(10-10)-oriented Pd5Ni surface (space group #155), slab thickness = 8.1 Å | hybrid DFT (HSE06) | work function φ: 4.6 eV
Ni2CuIn (space group #139) | DFT (r2SCAN) | formation energy per atom: -0.1 eV atom⁻¹
YRh2Bi2 (space group Pmmn), (010) surface, 9.5 Å film | DFT (r2SCAN) | ⟨d_NN⟩: 2.763 angstrom | z_max − z_min of the slab's atomic positions: 7.434 angstrom | shortest interatomic distance: 2.708 angstrom
Mg5AuZn2 (space group I4/mcm) | DFT (r2SCAN) | formation energy per atom: -0.2 eV atom⁻¹
(100)-oriented BaIr2As2 surface (space group #139), slab thickness = 6.1 Å | HISS+SOC (remark: doubtful: it includes the strain energy of another functional's geometry) | surface energy per unit area: 1.1 J m-2
In2Ga6As3PSb4 (space group #42) | DFT (PBEsol) | E_mix (ref. InGa3P2Sb2 and InGa3As2Sb2, both P-4m2): 0.262 meV atom⁻¹
YNi3AuB (space group #162), substitutional gallium on the boron site, sublattice concentration 1/6 | SCAN+rVV10 (remark: doubtful: it includes the strain energy of another functional's geometry) | ΔE_sub: 1.6 eV
GeAs2Te4 (space group #166), substitutional ruthenium on the germanium site, sublattice concentration 1/4 | r2SCAN+rVV10 | theoretical energy of the lowest unoccupied state relative to the highest occupied state: 0.178 eV
(110)-oriented TaRuCoGa surface (space group #216), slab thickness = 8.5 Å | AM05 | density of states within about 0.2 eV of the Fermi energy: 0.539 states/eV per atom | maximum site-projected spin moment: 0.001 μB
YSc2N (space group R-3m) | DFT (PBEsol) | density of states within about 0.2 eV of the Fermi energy: 1.050 states/eV per atom | mean carrier speed at the Fermi energy: 1.920 10⁵ m/s | shear modulus (VRH average): 37.30 GPa | isotropic Young's modulus in the Voigt–Reuss–Hill (VRH) scheme: 95.93 GPa | c11: 166.4 GPa | c12: 50.35 GPa
Ga7N2P3As2 (space group #1) | DFT (r2SCAN) | theoretical widest band gap in the vicinity of the Fermi level: 0.253 eV | theoretical energy of the lowest unoccupied state relative to the highest occupied state: 0.253 eV
(11-20)-oriented Hf3N4 surface (space group #166), slab thickness = 5.1 Å | r2SCAN+D3(BJ) | ionization potential: 3.3 eV